Simulation summary

RhAuSn$_2$ (C2/m) by DFT (r2SCAN) -> magnetic moment 0.00 μB/atom
LiSc$_6$RuI$_{12}$ (R$\bar{3}$) by r2SCAN+rVV10 -> shear modulus 17 GPa, Young's modulus 41 GPa
YZn$_3$P$_3$ (P6$_3$/mmc), (10$\bar{1}$0) surface plane by DFT (r2SCAN) -> ionization potential 4.50 eV
Hf$_2$Ta$_4$Rh$_5$Ir$_2$Sb$_7$ (C2) by DFT (r2SCAN) -> magnetic moment 0.00 μB/atom
Li$_3$Ga$_2$N$_3$ (R$\bar{3}$m) by hybrid DFT (HSE06) -> calculated least direct gap 1.98 eV, density 3.97 g/cm³
SrAlTaO$_5$ (C2/c) by DFT (r2SCAN) -> bulk modulus 129 GPa
Sr$_7$BeTa$_{32}$O$_{88}$ (P1) by DFT (r2SCAN) -> formation energy -3.19 eV/atom
As$_2$S$_3$ (P2$_1$/c) by HSE06+D3 -> calculated band gap 2.51 eV [measured: band gap 2.5 eV (monoclinic)]
TlIn$_2$Ga$_2$O$_6$(AsO$_4$) (R$\bar{3}$), (0001) surface plane by band alignment in G0W0 (on r2SCAN's bands) -> ionisation energy by G0W0 11.40 eV, electron affinity by G0W0 at the most stable face 8.49 eV
Sc$_{10}$Ge$_6$N (P$\bar{3}$1m) by DFT (r2SCAN) -> calculated band gap 0.00 eV
Ta2WPt (P4/nmm) by DFT (r2SCAN) -> shear modulus 69 GPa, Young's modulus 190 GPa
Re$_3$Al$_2$Si$_4$ (Fmmm) by DFT (r2SCAN) -> bulk modulus 231 GPa